Calculated properties

* (111)-cut slab of cubic HfO2 (P-43m) with 5 cationic layers and vacuum on both sides, at +3% biaxial strain, bare, held to its symmetry: one-shot HSE06 on r²SCAN+rVV10 orbitals and geometries (remark: not checked against measurements) energy of the equally strained crystal that it was cut from relative to the bulk monoclinic (P21/c) phase without strain 231.7 meV per cation
* slab model of the orthorhombic Pca21 Hf0.5Zr0.5O2 (011) surface (free-standing, 8 cation layers), polar axis c, Hf and Zr in alternate planes, at +3% biaxial strain, bare, faces named by its polarization as cut: LDA on r²SCAN+rVV10 geometries (remark: not checked against measurements) energy of the equally strained crystal that it was cut from relative to the bulk monoclinic (P21/c) phase without strain 147.6 meV per cation